hydroxylated α-Al$_2$O$_3$(0001) slab carrying 15.3 bridging OH groups per square nanometer of surface, surface O atom (bonded to Al, and to Ti of the adsorbate; accepting an H bond from O; 0.2 Å above the adsorbate-free surface's top heavy atom) beside the adsorbed product of the step O-H* + O-TiCl3* → (O)2TiCl2* + HCl (earlier: TiCl4 binds at O-H and loses Cl as HCl), at a coverage of 0.73/nm²; r2SCAN+rVV10 (remark: the product may have lower forms); O–Al bond length: 1.84 Å; d(O–Ti_ads): 1.74 Å; H···A contact length of the accepted hydrogen bond (D = O): 2.13 Å